DFT results

Task: estimate the HSE06 on r2SCAN geometries result for an H atom (of a hydroxyl; nearest O at 0.983 and 1.85 Å; its O has Zn at 1.93 Å (which has 4 O), Zn at 2.06 Å (3 O), In at 2.34 Å (6 O)) at interstitial H (charge -1; as a hydroxyl; nearest metals Zn at 2.2 Å, Zn at 2.4 Å, Zn at 2.4 Å, In at 2.6 Å and Zn at 2.7 Å) in amorphous In-Zn mixed oxide with a molar In-to-Zn ratio of 1:3 (remark: such values missed their lab check, which had only other elements; a learned potential made the glass; it may ionize in a larger cell; metals trap two of the electrons, and in HSE06 such forms are almost never as stable as charge +1; includes a lasting rearrangement of the glass).
Answer: electric quadrupole coupling constant C_Q of the ²H nucleus 0.237 MHz and EFG tensor asymmetry 0.08

Task: estimate the HSE06 on r2SCAN geometries result for an H atom (neighbours Zn at 1.90 Å (which has 4 O), In at 2.07 Å (5 O), In at 2.11 Å (5 O); nearest O at 2.57 and 2.65 Å) at an O vacancy holding two H (charge +2; as one H on metal and a hydroxyl; the missing O was bonded to 3 In and 1 Zn; nearest metals Zn at 1.9 Å, In at 2.1 Å, In at 2.2 Å, In at 2.4 Å and In at 3.6 Å) in amorphous oxide with a metal composition of In:Ga:Zn = 4:1:1 (remark: such values missed their lab check, which had only other elements; a learned potential made the glass).
Answer: electric quadrupole coupling constant C_Q of the ²H nucleus -0.018 MHz and EFG tensor asymmetry 0.74

Task: estimate the HSE06 on r2SCAN geometries result for an H atom (neighbours Zn at 1.65 Å (which has 4 O), Zn at 1.82 Å (5 O); nearest O at 2.73 and 2.73 Å) at interstitial H (charge -1; as H on metal; nearest metals Zn at 1.6 Å, Zn at 1.8 Å, Ga at 3.0 Å, Zn at 3.4 Å and Zn at 3.4 Å) in InGaZnO4 (amorphous, quench rate = 3 K/ps) (remark: such values missed their lab check, which had only other elements; a learned potential made the glass; usually not the lowest form at this charge; includes a lasting rearrangement of the glass).
Answer: electric quadrupole coupling constant C_Q of the ²H nucleus 0.042 MHz and EFG tensor asymmetry 0.75

Task: estimate the DFT (r2SCAN) result for an H atom (neighbours Zn at 1.83 Å (which has 4 O), In at 1.88 Å (5 O); nearest O at 2.54 and 2.62 Å) at interstitial H (charge -1; as H on metal; nearest metals Zn at 1.8 Å, In at 1.9 Å, Zn at 2.4 Å, In at 3.3 Å and Zn at 3.4 Å) in amorphous oxide with a metal composition of In:Ga:Zn = 2:1:2 (remark: such values missed their lab check, which had only other elements; a learned potential made the glass; usually not the lowest form at this charge).
Answer: electric quadrupole coupling constant C_Q of the ²H nucleus 0.048 MHz and EFG tensor asymmetry 0.14

Q: What does HSE06 on r2SCAN geometries give for an H atom (neighbours In at 1.95 Å (which has 4 O), In at 1.96 Å (5 O); nearest O at 2.40 and 2.50 Å) at interstitial H (charge -1; as H on metal; nearest metals In at 2.0 Å, In at 2.0 Å, Zn at 2.8 Å, In at 2.9 Å and In at 3.8 Å) in amorphous In-Zn mixed oxide with a molar In-to-Zn ratio of 1:1 (remark: such values missed their lab check, which had only other elements; a learned potential made the glass; usually not the lowest form at this charge; the sign means little, as η is near 1)?
A: The electric quadrupole coupling constant C_Q of the ²H nucleus is -0.030 MHz and the EFG tensor asymmetry is 0.99.

Q: What does LAK on r2SCAN geometries give for an H atom (of a hydroxyl; nearest O at 0.986 and 1.91 Å; its O has In at 2.23 Å (which has 6 O), In at 2.28 Å (6 O), In at 2.29 Å (6 O)) at interstitial H (charge +1; as a hydroxyl; nearest metals In at 2.9 Å, In at 2.9 Å, In at 2.9 Å, In at 3.1 Å and In at 3.1 Å) in amorphous-phase In2O3 (remark: such values missed their lab check, which had only other elements; a learned potential made the glass)?
A: The electric quadrupole coupling constant C_Q of the ²H nucleus is 0.232 MHz and the EFG tensor asymmetry is 0.02.

Task: estimate the DFT (r2SCAN) result for an H atom (of a hydroxyl; nearest O at 1.006 and 1.57 Å; its O has Ga at 2.00 Å (which has 6 O), Ga at 2.00 Å (5 O), Ga at 2.32 Å (5 O)) at interstitial H (charge +1; as a hydroxyl; nearest metals Ga at 2.4 Å, Ga at 2.5 Å, Ga at 2.6 Å, Ga at 2.6 Å and Ga at 2.7 Å) in amorphous Ga2O3 (remark: such values missed their lab check, which had only other elements; a learned potential made the glass).
Answer: electric quadrupole coupling constant C_Q of the ²H nucleus 0.173 MHz and EFG tensor asymmetry 0.01

Task: estimate the LAK on r2SCAN geometries result for an H atom (neighbours Zn at 1.71 Å (which has 3 O), In at 1.91 Å (5 O); nearest O at 2.65 and 2.67 Å) at interstitial H (charge -1; as H on metal; nearest metals Zn at 1.7 Å, In at 1.9 Å, Zn at 3.2 Å, Ga at 3.3 Å and Ga at 3.3 Å) in amorphous In-Ga-Zn oxide (In:Ga:Zn = 1:1:2) (remark: such values missed their lab check, which had only other elements; a learned potential made the glass; usually not the lowest form at this charge).
Answer: electric quadrupole coupling constant C_Q of the ²H nucleus 0.077 MHz and EFG tensor asymmetry 0.05

Q: What does DFT (r2SCAN) give for an H atom (neighbours Zn at 1.69 Å (which has 4 O), In at 1.95 Å (5 O); nearest O at 2.53 and 2.54 Å) at interstitial H (charge -1; as H on metal; nearest metals Zn at 1.7 Å, In at 2.0 Å, Ga at 2.5 Å, Zn at 3.0 Å and In at 3.1 Å) in amorphous oxide with a metal composition of In:Ga:Zn = 4:2:3 (remark: such values missed their lab check, which had only other elements; a learned potential made the glass; usually not the lowest form at this charge; includes a lasting rearrangement of the glass)?
A: The electric quadrupole coupling constant C_Q of the ²H nucleus is 0.066 MHz and the EFG tensor asymmetry is 0.11.

Q: What does DFT (r2SCAN) give for an H atom (neighbours Ga at 1.60 Å (which has 3 O), Zn at 2.04 Å (5 O), Zn at 2.11 Å (4 O); nearest O at 2.48 and 2.58 Å; H at 2.25 Å) at an O vacancy holding two H (charge 0; as two H on metals; the missing O was bonded to 1 Ga and 3 Zn; nearest metals Ga at 1.8 Å, Zn at 2.0 Å, Zn at 2.2 Å, Zn at 2.2 Å and Ga at 3.0 Å) in amorphous oxide with a metal composition of In:Ga:Zn = 1:3:2 (remark: such values missed their lab check, which had only other elements; a learned potential made the glass)?
A: The electric quadrupole coupling constant C_Q of the ²H nucleus is 0.061 MHz and the EFG tensor asymmetry is 0.46.

Task: estimate the LAK on r2SCAN geometries result for an H atom (neighbours Ga at 1.55 Å (which has 3 O); nearest O at 2.57 and 2.66 Å) at an O vacancy holding two H (charge 0; as two H on metals; the missing O was bonded to 1 In, 2 Ga and 1 Zn; nearest metals Ga at 1.8 Å, Ga at 2.1 Å, In at 2.1 Å, Zn at 2.6 Å and Zn at 3.6 Å) in amorphous oxide with a metal composition of In:Ga:Zn = 1:2:1 (remark: such values missed their lab check, which had only other elements; a learned potential made the glass).
Answer: electric quadrupole coupling constant C_Q of the ²H nucleus 0.082 MHz and EFG tensor asymmetry 0.02

Q: What does DFT (r2SCAN) give for an H atom (of a hydroxyl; nearest O at 1.007 and 1.68 Å; its O has Ga at 1.87 Å (which has 4 O), In at 2.15 Å (4 O)) at an O vacancy holding two H (charge +2; as one H on metal and a hydroxyl; the missing O was bonded to 1 In, 1 Ga and 2 Zn; nearest metals In at 1.8 Å, Zn at 2.0 Å, Zn at 2.2 Å, Ga at 2.4 Å and Zn at 3.6 Å) in amorphous oxide with a metal composition of In:Ga:Zn = 2:1:1 (remark: such values missed their lab check, which had only other elements; a learned potential made the glass)?
A: The electric quadrupole coupling constant C_Q of the ²H nucleus is 0.177 MHz and the EFG tensor asymmetry is 0.12.

Task: estimate the HSE06 on r2SCAN geometries result for an H atom (neighbours Zn at 1.55 Å (which has 2 O), Zn at 2.04 Å (4 O); nearest O at 2.74 and 2.79 Å) at an O vacancy holding two H (charge 0; as two H on metals; the missing O was bonded to 1 In and 2 Zn; nearest metals Zn at 2.2 Å, In at 2.2 Å, Zn at 2.4 Å, In at 2.9 Å and Zn at 3.2 Å) in amorphous oxide with a metal composition of In:Ga:Zn = 2:1:3 (remark: such values missed their lab check, which had only other elements; a learned potential made the glass).
Answer: electric quadrupole coupling constant C_Q of the ²H nucleus 0.076 MHz and EFG tensor asymmetry 0.19

Task: estimate the LAK on r2SCAN geometries result for an H atom (neighbours In at 1.84 Å (which has 4 O), In at 1.90 Å (5 O); nearest O at 2.52 and 2.56 Å) at interstitial H (charge -1; as H on metal; nearest metals In at 1.8 Å, In at 1.9 Å, Ga at 3.1 Å, Ga at 3.3 Å and In at 3.3 Å) in amorphous In-Ga-Zn oxide (In:Ga:Zn = 10:1:1) (remark: such values missed their lab check, which had only other elements; a learned potential made the glass; usually not the lowest form at this charge; includes a lasting rearrangement of the glass).
Answer: electric quadrupole coupling constant C_Q of the ²H nucleus 0.078 MHz and EFG tensor asymmetry 0.09

Q: What does LAK on r2SCAN geometries give for an H atom (of a hydroxyl; nearest O at 0.970 and 2.47 Å; its O has Zn at 2.02 Å (which has 4 O), In at 2.13 Å (5 O), In at 2.38 Å (5 O)) at interstitial H (charge +1; as a hydroxyl; nearest metals Zn at 2.5 Å, In at 2.5 Å, Zn at 2.7 Å, In at 2.8 Å and Ga at 3.5 Å) in amorphous oxide with a metal composition of In:Ga:Zn = 3:1:2 (remark: such values missed their lab check, which had only other elements; a learned potential made the glass; includes a lasting rearrangement of the glass)?
A: The electric quadrupole coupling constant C_Q of the ²H nucleus is 0.287 MHz and the EFG tensor asymmetry is 0.05.

Q: What does HSE06 on r2SCAN geometries give for an H atom (neighbours Zn at 1.67 Å (which has 3 O), Zn at 1.77 Å (4 O); nearest O at 2.50 and 2.71 Å) at interstitial H (charge -1; as H on metal; nearest metals Zn at 1.7 Å, Zn at 1.8 Å, In at 2.6 Å, In at 2.9 Å and Ga at 3.0 Å) in amorphous oxide with a metal composition of In:Ga:Zn = 5:1:6 (remark: such values missed their lab check, which had only other elements; a learned potential made the glass; usually not the lowest form at this charge)?
A: The electric quadrupole coupling constant C_Q of the ²H nucleus is 0.049 MHz and the EFG tensor asymmetry is 0.62.

Task: estimate the DFT (r2SCAN) result for an H atom (of a hydroxyl; nearest O at 0.989 and 1.72 Å; its O has Ga at 1.86 Å (which has 4 O), Ga at 1.96 Å (5 O)) at interstitial H (charge -1; as a hydroxyl; nearest metals Ga at 2.4 Å, Ga at 2.4 Å, Ga at 2.4 Å, Ga at 2.5 Å and Ga at 2.8 Å) in amorphous oxide with a metal composition of In:Ga:Zn = 1:4:1 (remark: such values missed their lab check, which had only other elements; a learned potential made the glass; it may ionize in a larger cell; metals trap two of the electrons, and in HSE06 such forms are almost never as stable as charge +1).
Answer: electric quadrupole coupling constant C_Q of the ²H nucleus 0.213 MHz and EFG tensor asymmetry 0.10

Task: estimate the LAK on r2SCAN geometries result for an H atom (neighbours In at 1.86 Å (which has 6 O), In at 1.92 Å (5 O); nearest O at 2.36 and 2.43 Å) at interstitial H (charge -1; as H on metal; nearest metals In at 1.9 Å, In at 1.9 Å, Zn at 2.7 Å, In at 3.2 Å and In at 3.3 Å) in amorphous oxide with a metal composition of In:Ga:Zn = 3:2:1 (remark: such values missed their lab check, which had only other elements; a learned potential made the glass; usually not the lowest form at this charge).
Answer: electric quadrupole coupling constant C_Q of the ²H nucleus 0.042 MHz and EFG tensor asymmetry 0.82

Task: estimate the HSE06 on r2SCAN geometries result for an H atom (neighbours In at 1.97 Å (which has 6 O), In at 2.03 Å (5 O), In at 2.08 Å (4 O); nearest O at 2.61 and 2.62 Å) at an O vacancy holding two H (charge 0; as two H on metals; the missing O was bonded to 3 In; nearest metals In at 1.9 Å, In at 2.1 Å, In at 2.1 Å, In at 3.7 Å and In at 3.7 Å) in amorphous In-Ga oxide (In:Ga = 3:1) (remark: such values missed their lab check, which had only other elements; a learned potential made the glass).
Answer: electric quadrupole coupling constant C_Q of the ²H nucleus -0.038 MHz and EFG tensor asymmetry 0.22

Q: What does LAK on r2SCAN geometries give for an H atom (neighbours Zn at 1.69 Å (which has 3 O), Zn at 1.77 Å (3 O), In at 2.34 Å (4 O); nearest O at 2.73 and 2.75 Å) at an O vacancy holding one H (charge +1; as H on metal; the missing O was bonded to 1 In and 3 Zn; nearest metals Zn at 1.7 Å, Zn at 1.9 Å, In at 2.2 Å, Zn at 2.5 Å and Ga at 3.6 Å) in amorphous oxide with a metal composition of In:Ga:Zn = 1:1:4 (remark: such values missed their lab check, which had only other elements; a learned potential made the glass)?
A: The electric quadrupole coupling constant C_Q of the ²H nucleus is -0.041 MHz and the EFG tensor asymmetry is 0.87.

Task: estimate the HSE06 on r2SCAN geometries result for an H atom (neighbours Zn at 1.66 Å (which has 3 O), Zn at 1.74 Å (3 O), Zn at 2.12 Å (3 O); nearest O at 2.80 and 2.83 Å) at an O vacancy holding one H (charge +1; as H on metal; the missing O was bonded to 1 Ga and 3 Zn; nearest metals Zn at 1.5 Å, Zn at 2.1 Å, Zn at 2.1 Å, Ga at 2.4 Å and Zn at 3.4 Å) in amorphous Ga-Zn mixed oxide with a molar Ga-to-Zn ratio of 1:5 (remark: such values missed their lab check, which had only other elements; a learned potential made the glass; the sign means little, as η is near 1).
Answer: electric quadrupole coupling constant C_Q of the ²H nucleus -0.047 MHz and EFG tensor asymmetry 0.90

Q: What does HSE06 on r2SCAN geometries give for an H atom (neighbours In at 1.82 Å (which has 5 O); nearest O at 2.59 and 2.65 Å) at interstitial H (charge -1; as H on metal; nearest metals In at 1.8 Å, In at 2.6 Å, In at 2.7 Å, In at 3.0 Å and In at 3.1 Å) in amorphous In-Zn mixed oxide with a molar In-to-Zn ratio of 5:1 (remark: such values missed their lab check, which had only other elements; a learned potential made the glass; usually not the lowest form at this charge)?
A: The electric quadrupole coupling constant C_Q of the ²H nucleus is 0.045 MHz and the EFG tensor asymmetry is 0.11.

Task: estimate the DFT (r2SCAN) result for an H atom (of a hydroxyl; nearest O at 0.977 and 2.88 Å; its O has Zn at 2.01 Å (which has 4 O), Zn at 2.03 Å (4 O), Zn at 2.10 Å (4 O)) at interstitial H (charge -1; as a hydroxyl; nearest metals In at 2.3 Å, Zn at 2.4 Å, Zn at 2.5 Å, Zn at 2.5 Å and Zn at 2.6 Å) in amorphous In-Zn mixed oxide with a molar In-to-Zn ratio of 1:5 (remark: such values missed their lab check, which had only other elements; a learned potential made the glass; metals trap two of the electrons, and in HSE06 such forms are almost never as stable as charge +1).
Answer: electric quadrupole coupling constant C_Q of the ²H nucleus 0.262 MHz and EFG tensor asymmetry 0.04

Q: What does HSE06 on r2SCAN geometries give for an H atom (of a hydroxyl; nearest O at 0.970 and 2.11 Å; its O has Zn at 2.04 Å (which has 5 O), In at 2.23 Å (6 O), In at 2.38 Å (7 O)) at interstitial H (charge +1; as a hydroxyl; nearest metals In at 2.5 Å, In at 2.7 Å, In at 2.7 Å, In at 2.7 Å and Zn at 2.7 Å) in amorphous oxide with a metal composition of In:Ga:Zn = 2:2:1 (remark: such values missed their lab check, which had only other elements; a learned potential made the glass; includes a lasting rearrangement of the glass)?
A: The electric quadrupole coupling constant C_Q of the ²H nucleus is 0.280 MHz and the EFG tensor asymmetry is 0.05.

Q: What does HSE06 on r2SCAN geometries give for an H atom (of a hydroxyl; nearest O at 0.997 and 1.74 Å; its O has Zn at 1.96 Å (which has 4 O), In at 2.20 Å (6 O), In at 2.63 Å (6 O)) at interstitial H (charge +1; as a hydroxyl; nearest metals Zn at 2.4 Å, In at 2.5 Å, In at 2.8 Å, In at 3.0 Å and In at 3.1 Å) in amorphous oxide with a metal composition of In:Ga:Zn = 5:1:3 (remark: such values missed their lab check, which had only other elements; a learned potential made the glass)?
A: The electric quadrupole coupling constant C_Q of the ²H nucleus is 0.202 MHz and the EFG tensor asymmetry is 0.11.

Task: estimate the HSE06 on r2SCAN geometries result for an H atom (neighbours Ga at 1.66 Å (which has 3 O), Zn at 1.82 Å (3 O); nearest O at 2.69 and 2.87 Å) at an O vacancy holding one H (charge +1; as H on metal; the missing O was bonded to 1 In, 2 Ga and 1 Zn; nearest metals Ga at 1.8 Å, Zn at 1.9 Å, In at 2.6 Å, Ga at 2.9 Å and Ga at 3.3 Å) in amorphous oxide with a metal composition of In:Ga:Zn = 1:3:6 (remark: such values missed their lab check, which had only other elements; a learned potential made the glass; includes a lasting rearrangement of the glass).
Answer: electric quadrupole coupling constant C_Q of the ²H nucleus 0.061 MHz and EFG tensor asymmetry 0.44

Q: What does DFT (r2SCAN) give for an H atom (neighbours Ga at 1.52 Å (which has 3 O), Ga at 1.90 Å (3 O); nearest O at 2.17 and 2.59 Å) at an O vacancy holding one H (charge -1; as H on metal; the missing O was bonded to 3 Ga; nearest metals Ga at 1.5 Å, Ga at 1.7 Å, Ga at 2.1 Å, Ga at 3.2 Å and Ga at 3.4 Å) in amorphous Ga-Zn mixed oxide with a molar Ga-to-Zn ratio of 5:1 (remark: such values missed their lab check, which had only other elements; a learned potential made the glass; metals trap two of the electrons, and in HSE06 such forms are almost never as stable as charge +1)?
A: The electric quadrupole coupling constant C_Q of the ²H nucleus is 0.109 MHz and the EFG tensor asymmetry is 0.06.